DFT results

orthorhombic KNi<sub>4</sub>(PO<sub>4</sub>)<sub>3</sub> in Pnnm by r²SCAN+U → nearest neighbours (P–O) 1.50 Å, nearest neighbours (Ni–O) 1.95 Å, nearest neighbours (K–O) 2.72 Å
BaAu10In in Pmmm by r²SCAN → mean interband ε2 from 800 to 2500 nm 42
HfPdAs in I4/mmm by r²SCAN → reflectance (450 nm) 49 %, reflectance (550 nm) 51 %, reflectance (633 nm) 47 %, reflectance (650 nm) 46 %
Co<sub>3</sub>Al<sub>2</sub>Si<sub>3</sub>O<sub>12</sub> garnet by r²SCAN+U → bulk modulus 187 GPa
triclinic BaThF<sub>6</sub> in P-1 by r²SCAN → electrons per atom (filled shells, F 2p) 5.6, band centre from the valence band top (filled shells, F 2p) -1.18 eV
Li2Ba3V2O7Cl4 in C2/m by r²SCAN → bulk modulus 50 GPa
orthorhombic Y<sub>7</sub>BiSe<sub>5</sub> in Cmcm by r²SCAN+rVV10 → nearest neighbours (Y–Se) 2.79 Å, nearest neighbours (Y–Bi) 3.09 Å
triclinic TeS in P1 by r²SCAN+rVV10 → formation energy 0.04 eV per atom
hexagonal NiCu in P-6m2 by r²SCAN → nearest neighbours (Cu–Cu) 2.47 Å, nearest neighbours (Ni–Ni) 2.47 Å
orthorhombic RhIn<sub>3</sub> in Cmcm by r²SCAN → formation energy -0.35 eV per atom
triclinic VOF<sub>2</sub> in P1 by r²SCAN+U → distance to the next valence band of its spin 0.04 eV
C12H12AgN3O5 in P-1 by r²SCAN+rVV10 → elastic constant (C44) 5.4 GPa, elastic constant (C55) 14.0 GPa, elastic constant (C66) 10.5 GPa, elastic constant (C14) -1.5 GPa, elastic constant (C15) 3.5 GPa, elastic constant (C16) -4.8 GPa
hafnium niobium oxide HfNbO4 in No. 109 by r²SCAN → electron effective mass 1.70 electron masses
MnRhCuGa in F-43m by r²SCAN → interband ε2 (0.5 eV) 64, interband ε2 (0.75 eV) 53, interband ε2 (1 eV) 33, interband ε2 (1.25 eV) 23, interband ε2 (1.5 eV) 20, interband ε2 (2 eV) 17
TaMoZn4 in F-43m by r²SCAN → colour CIELAB (L*) 77, colour CIELAB (a*) -1, colour CIELAB (b*) -1, colour CIELAB (C*) 1
orthorhombic VCo<sub>6</sub>Zn<sub>5</sub> in Cmmm by r²SCAN → nearest neighbours (V–Co) 2.45 Å, nearest neighbours (Co–Zn) 2.46 Å
monoclinic Cs<sub>2</sub>ThCl<sub>4</sub>F<sub>2</sub> in C2/m by r²SCAN+rVV10 → field gradient Vzz (Cs) 4.85 ×10²¹ V/m², field gradient's asymmetry (Cs) 0.77, quadrupole coupling size (Cs) 0.402 MHz, highest NQR line (Cs) 0.081 MHz, field gradient Vzz (Th) -43.4 ×10²¹ V/m², field gradient's asymmetry (Th) 0.20
monoclinic Sc<sub>6</sub>P<sub>3</sub>TeS<sub>2</sub> in C2/m by r²SCAN → volume 19.6 Å³ per atom
MgCoSi in P4/nmm by r²SCAN (remark: metallic, and in good metals electrons carry most of the heat) → bulk over shear modulus 1.70, longitudinal sound speed 6.86 km/s, transverse sound speed 3.94 km/s, mean sound speed 4.37 km/s, Debye temperature 535 K, minimum lattice thermal conductivity 1.4 W/(m K)
FeC6O2N6H8 in C2/m by r²SCAN+rVV10 shifted to the HSE06 gap → onset of direct absorption at 1 per μm 4.92 eV, theoretical onset above band gap 1.35 eV, onset of direct absorption at 10 per μm 6.04 eV, direct absorption at 589 nm 0.00 per μm, efficiency of an ideal solar cell 0.5 μm thick by direct absorption 0.2 %
Ruddlesden–Popper Gd<sub>2</sub>Ti<sub>2</sub>O<sub>5</sub>S<sub>2</sub> by r²SCAN → electron density of states mass 2.1 m_e, effective density of conduction states at 300 K 7.7e+19 per cm³, distance to the next conduction band of its spin 0.02 eV, hole mass 0.80 m_e, hole density of states mass 2.5 m_e, effective density of valence states at 300 K 9.9e+19 per cm³
ordered Rb<sub>0.5</sub>K<sub>1.5</sub>AuAs in Pm, No. 6 by HSE06 → theoretical least direct gap 1.55 eV, theoretical band gap with spin-orbit coupling 1.46 eV, theoretical least direct gap with spin-orbit coupling 1.46 eV
BiPtF7 in P21/c by r²SCAN → mean Bader basin volume (Bi) 15.8 Å³, mean Bader basin volume (Pt) 12.3 Å³, mean Bader basin volume (F) 14.4 Å³
monoclinic La<sub>2</sub>FeSn<sub>2</sub> in C2/m by r²SCAN → theoretical band gap with spin-orbit coupling 0.00 eV
Sc4CoRu2Ga in R-3m by r²SCAN → nearest neighbours (Sc–Co) 2.69 Å, nearest neighbours (Sc–Ru) 2.74 Å, nearest neighbours (Sc–Ga) 2.82 Å
rhombohedral MgTiMo(PO<sub>4</sub>)<sub>3</sub> in R3c by r²SCAN+U → magnetic moment 0.17 μB per atom
monoclinic ScNiZn<sub>11</sub> in C2/m by r²SCAN → colour CIELAB (L*) 79, colour CIELAB (a*) 2, colour CIELAB (b*) -4, colour CIELAB (C*) 4
monoclinic AgSn<sub>2</sub>Sb<sub>2</sub> in C2/m by r²SCAN+rVV10 → quadrupole coupling size (Sb) 10.9 MHz, highest NQR line (Sb) 2.94 MHz
ScRhPd2 in P4/mmm by r²SCAN → interband ε2 (3 eV) 17, interband ε2 (5 eV) 8.3
Ca2Au6Ge in P-3m1 by r²SCAN → mean Bader charge (Ca) 1.48 e, mean Bader charge (Au) -0.56 e, mean Bader charge (Ge) 0.41 e
LaCuIn2 in I4/mmm by r²SCAN → states at the Fermi level per eV per atom of its element (La 5d) 0.58, states at the Fermi level per eV per atom of its element (La 4f) 0.12, states at the Fermi level per eV per atom of its element (Cu 3d) 0.078, states at the Fermi level per eV per atom of its element (In 5s) 0.084, states at the Fermi level per eV per atom of its element (In 5p) 0.43
AgSnSiSe4 in I-4 by r²SCAN+rVV10 → hydrostatic bulk modulus 27.1 GPa